compound & space group & case & theory & remark & result \\
\hline
L12 NbRh$_3$ & - & - & PBEsol+DMFT & - & maximum long-time d-shell magnetic moment in the paramagnetic phase 0.064 μ_B; largest instantaneous d-electron local moment 1.702 μ_B; quasiparticle mass enhancement factor m*/m$_b$ 1.149 \\
Mn$_4$Co$_4$BiSb$_3$ & P$\bar{4}$3m, cubic & on the lattice of Mn4Rh4BiSb3 & PBEsol+DMFT & - & maximum long-time d-shell magnetic moment in the paramagnetic phase 3.731 μ_B; largest instantaneous d-electron local moment 3.854 μ_B \\
AgMnO$_2$ & C2/m, monoclinic & +2% biaxial strain in the (100) plane & PBEsol+DMFT & not the ground state & maximum long-time d-shell magnetic moment in the paramagnetic phase 3.907 μ_B; largest instantaneous d-electron local moment 3.984 μ_B \\
TiCuSiP & P4/nmm, tetragonal & on the lattice of ZrCuSiP & PBEsol+DMFT & - & maximum long-time d-shell magnetic moment in the paramagnetic phase 0.059 μ_B; largest instantaneous d-electron local moment 1.613 μ_B; quasiparticle mass enhancement factor m*/m$_b$ 1.107 \\
Ag$_2$LiRhH$_6$ & Fm$\bar{3}$m, cubic & - & PBEsol+DMFT & - & maximum long-time d-shell magnetic moment in the paramagnetic phase 0.026 μ_B; largest instantaneous d-electron local moment 1.073 μ_B \\
Mn2GaGe & I4mm & - & PBEsol+DMFT & - & maximum long-time d-shell magnetic moment in the paramagnetic phase 3.123 μ_B; largest instantaneous d-electron local moment 3.397 μ_B \\
Ba$_4$CoCuO$_6$ & C2/m, monoclinic & - & PBEsol+DMFT & - & maximum long-time d-shell magnetic moment in the paramagnetic phase 2.060 μ_B; largest instantaneous d-electron local moment 2.253 μ_B \\
Mn2C & I4/mcm & - & PBEsol+DMFT & - & maximum long-time d-shell magnetic moment in the paramagnetic phase 1.033 μ_B; largest instantaneous d-electron local moment 2.263 μ_B; quasiparticle mass enhancement factor m*/m$_b$ 2.303 \\
ZrNi4In & F-43m & - & PBEsol+DMFT & - & maximum long-time d-shell magnetic moment in the paramagnetic phase 0.089 μ_B; largest instantaneous d-electron local moment 1.021 μ_B; quasiparticle mass enhancement factor m*/m$_b$ 1.424 \\
GaNbO4 & F-43m & +1.5% uniaxial strain along [110], other dimensions held & PBEsol+DMFT & - & maximum long-time d-shell magnetic moment in the paramagnetic phase 0.000 μ_B; largest instantaneous d-electron local moment 1.388 μ_B \\
MnRu2Sn & R-3m & on the lattice of MnRu2Ga & PBEsol+DMFT & - & maximum long-time d-shell magnetic moment in the paramagnetic phase 3.125 μ_B; largest instantaneous d-electron local moment 3.375 μ_B \\
CaNi2InZn2 & P-3m1 & - & PBEsol+DMFT & - & maximum long-time d-shell magnetic moment in the paramagnetic phase 0.041 μ_B; largest instantaneous d-electron local moment 0.907 μ_B; quasiparticle mass enhancement factor m*/m$_b$ 1.177 \\
D022 VPd3 & I4/mmm & - & PBEsol+DMFT & - & maximum long-time d-shell magnetic moment in the paramagnetic phase 1.069 μ_B; largest instantaneous d-electron local moment 2.211 μ_B; quasiparticle mass enhancement factor m*/m$_b$ 1.823 \\
Mn$_6$GaSn$_2$Si$_3$ & Cmmm, orthorhombic & - & PBEsol+DMFT & - & maximum long-time d-shell magnetic moment in the paramagnetic phase 1.437 μ_B; largest instantaneous d-electron local moment 2.330 μ_B; quasiparticle mass enhancement factor m*/m$_b$ 2.777 \\
V2O & P-3m1 & on the lattice of Ti2O & PBEsol+DMFT & - & maximum long-time d-shell magnetic moment in the paramagnetic phase 1.033 μ_B; largest instantaneous d-electron local moment 2.161 μ_B; quasiparticle mass enhancement factor m*/m$_b$ 2.346 \\
WFeCoSi & F$\bar{4}$3m, cubic & - & PBEsol+DMFT & - & maximum long-time d-shell magnetic moment in the paramagnetic phase 0.932 μ_B; largest instantaneous d-electron local moment 1.858 μ_B; quasiparticle mass enhancement factor m*/m$_b$ 2.252 \\
Co$_5$Ni & P4/mmm, tetragonal & - & PBEsol+DMFT & - & maximum long-time d-shell magnetic moment in the paramagnetic phase 0.934 μ_B; largest instantaneous d-electron local moment 1.659 μ_B; quasiparticle mass enhancement factor m*/m$_b$ 2.392 \\
TiTaGaC & P$\bar{3}$m1, trigonal & - & PBEsol+DMFT & - & maximum long-time d-shell magnetic moment in the paramagnetic phase 0.000 μ_B; largest instantaneous d-electron local moment 1.554 μ_B; quasiparticle mass enhancement factor m*/m$_b$ 1.044 \\
cubic Laves phase ZrCo$_2$ & - & -1.6% uniaxial strain along [001] & PBEsol+DMFT & - & maximum long-time d-shell magnetic moment in the paramagnetic phase 0.237 μ_B; largest instantaneous d-electron local moment 1.479 μ_B; quasiparticle mass enhancement factor m*/m$_b$ 1.417 \\
CrN (chromium mononitride) & P$\bar{6}$m2, hexagonal & on the lattice of MoN & PBEsol+DMFT & - & maximum long-time d-shell magnetic moment in the paramagnetic phase 0.987 μ_B; largest instantaneous d-electron local moment 2.262 μ_B; quasiparticle mass enhancement factor m*/m$_b$ 1.965 \\
TiGe & Immm, orthorhombic & - & PBEsol+DMFT & - & maximum long-time d-shell magnetic moment in the paramagnetic phase 0.285 μ_B; largest instantaneous d-electron local moment 1.667 μ_B; quasiparticle mass enhancement factor m*/m$_b$ 1.239 \\
AgNi$_2$Co$_3$ & P4/mmm, tetragonal & - & PBEsol+DMFT & - & maximum long-time d-shell magnetic moment in the paramagnetic phase 1.452 μ_B; largest instantaneous d-electron local moment 1.808 μ_B; quasiparticle mass enhancement factor m*/m$_b$ 3.824 \\
rocksalt titanium monocarbide & - & +0.75% uniaxial strain along [001] & PBEsol+DMFT & - & maximum long-time d-shell magnetic moment in the paramagnetic phase 0.035 μ_B; largest instantaneous d-electron local moment 1.485 μ_B; quasiparticle mass enhancement factor m*/m$_b$ 1.038 \\
LuNi$_2$Si$_2$ & I4/mmm, tetragonal & - & PBEsol+DMFT & - & maximum long-time d-shell magnetic moment in the paramagnetic phase 0.071 μ_B; largest instantaneous d-electron local moment 0.982 μ_B; quasiparticle mass enhancement factor m*/m$_b$ 1.164 \\